DFT results

Crystal  Space group  Case  Functional  Formation energy [eV]
MoCu3Te4  P-43m  neutral Te vacancy, 32-atom cell, from the pure elements  PET-MAD-S 1.6 (machine-learned potential)  3.6